{"formula": "InGaAl2O6", "sg": "R3", "xc": "DFT-PBEsol", "electron effective mass [m_e]": 0.31}